Simulation summary

Task: estimate the DFT (r2SCAN) result for an O atom (bonded to 1 In, 1 Ga and 1 Zn; 3.94 Å from the defect) at interstitial H (charge -1; as a hydroxyl; nearest metals Zn at 2.3 Å, Ga at 2.3 Å, In at 2.5 Å, Ga at 2.8 Å and In at 2.8 Å) in amorphous InGaZnO4 (cooled at 3 K/ps) (remark: such values missed their lab check; a learned potential made the glass; it may ionize in a larger cell; metals trap two of the electrons, and in HSE06 such forms are almost never as stable as charge +1).
Answer: quadrupole coupling C_Q of ¹⁷O -4.18 MHz and field-gradient asymmetry η 0.70

Q: What does LAK on r2SCAN geometries give for an O atom (bonded to 3 In and 1 Ga at 1.90 to 2.45 Å) in amorphous In-Ga oxide (In:Ga = 2:1) (defect-free, quenched sample 2) (remark: such values missed their lab check; a learned potential made the glass)?
A: The quadrupole coupling C_Q of ¹⁷O is 1.59 MHz.

Task: estimate the DFT (r2SCAN) result for an O atom (bonded to 1 In, 1 Ga and 1 Zn; 1.85 Å from the defect) at interstitial H (charge +1; as a hydroxyl; nearest metals Zn at 2.5 Å, Zn at 2.7 Å, Ga at 2.8 Å, In at 2.8 Å and In at 2.9 Å) in amorphous In-Ga-Zn oxide (In:Ga:Zn = 2:2:1) (remark: such values missed their lab check; a learned potential made the glass).
Answer: quadrupole coupling C_Q of ¹⁷O 3.59 MHz and field-gradient asymmetry η 0.32

Task: estimate the DFT (r2SCAN) result for an O atom (bonded to 1 In, 1 Ga and 1 Zn; 3.07 Å from the defect) at an O vacancy holding one H (charge +1; as H on metal; the missing O was bonded to 3 In and 1 Ga; nearest metals In at 1.9 Å, In at 2.2 Å, In at 2.6 Å, Ga at 2.7 Å and In at 3.8 Å) in non-crystalline In–Ga–Zn oxide with [In]:[Ga]:[Zn] = 3:2:1 (remark: such values missed their lab check; a learned potential made the glass).
Answer: quadrupole coupling C_Q of ¹⁷O 5.43 MHz and field-gradient asymmetry η 0.25

Task: estimate the HSE06 on r2SCAN geometries result for an O atom (bonded to 2 In and 1 Zn; 2.98 Å from the defect) at an O vacancy (charge +2; the missing O was bonded to 2 Ga and 1 Zn; nearest metals Ga at 2.3 Å, Zn at 2.7 Å, Ga at 3.2 Å, Ga at 3.4 Å and Zn at 3.5 Å) in non-crystalline In–Ga–Zn oxide with [In]:[Ga]:[Zn] = 1:3:2 (remark: such values missed their lab check; a learned potential made the glass).
Answer: quadrupole coupling C_Q of ¹⁷O 4.59 MHz

Task: estimate the LAK on r2SCAN geometries result for an O atom (bonded to 3 In and 1 Ga at 2.00 to 2.26 Å) in non-crystalline In–Ga–Zn oxide with [In]:[Ga]:[Zn] = 2:1:1 (pristine structure from quench run 6) (remark: such values missed their lab check; a learned potential made the glass).
Answer: quadrupole coupling C_Q of ¹⁷O -1.39 MHz

Q: What does HSE06 on r2SCAN geometries give for an O atom (bonded to 3 In and 1 Zn at 2.05 to 2.19 Å) in non-crystalline In–Ga–Zn oxide with [In]:[Ga]:[Zn] = 4:1:1 (pristine structure from quench run 3) (remark: such values missed their lab check; a learned potential made the glass)?
A: The quadrupole coupling C_Q of ¹⁷O is -2.94 MHz.

Task: estimate the LAK on r2SCAN geometries result for an O atom (bonded to 2 In and 3 Zn; 3.11 Å from the defect) at interstitial H (charge -1; as H on metal; nearest metals Zn at 1.6 Å, Zn at 1.8 Å, In at 2.6 Å, In at 2.8 Å and Zn at 3.2 Å) in amorphous In-Zn oxide (In:Zn = 1:1) (remark: such values missed their lab check; a learned potential made the glass; usually not the lowest form at this charge; includes a lasting rearrangement of the glass).
Answer: quadrupole coupling C_Q of ¹⁷O 1.50 MHz

Q: What does HSE06 on r2SCAN geometries give for an O atom (bonded to 4 Ga at 1.92 to 2.24 Å) in amorphous Ga2O3 (defect-free, quenched sample 2) (remark: such values missed their lab check; a learned potential made the glass)?
A: The quadrupole coupling C_Q of ¹⁷O is -2.76 MHz.

Q: What does LAK on r2SCAN geometries give for an O atom (bonded to 4 In at 2.14 to 2.21 Å) in non-crystalline In–Ga–Zn oxide with [In]:[Ga]:[Zn] = 3:1:1 (pristine structure from quench run 4) (remark: such values missed their lab check; a learned potential made the glass)?
A: The quadrupole coupling C_Q of ¹⁷O is 2.14 MHz.

Q: What does LAK on r2SCAN geometries give for an O atom (bonded to 2 Ga and 1 Zn; 2.77 Å from the defect) at an O vacancy (charge 0; the missing O was bonded to 1 In, 2 Ga and 1 Zn; nearest metals Ga at 1.6 Å, In at 1.6 Å, Zn at 1.9 Å, Ga at 3.2 Å and Ga at 3.2 Å) in non-crystalline In–Ga–Zn oxide with [In]:[Ga]:[Zn] = 1:2:1 (remark: such values missed their lab check; a learned potential made the glass; includes a lasting rearrangement of the glass)?
A: The quadrupole coupling C_Q of ¹⁷O is 4.69 MHz.